DFT results

We ran r2SCAN on ZnPt₅Mg₆ (P2/m, no. 10) and found that its electronic density of states N(EF) with SO coupling is 0.27 per eV per atom and its cohesive energy including spin-orbit coupling is 3.88 eV per atom. When CrPd14Te (P4/mmm) is calculated with r2SCAN, the electronic density of states N(EF) with SO coupling is 1.16 per eV per atom.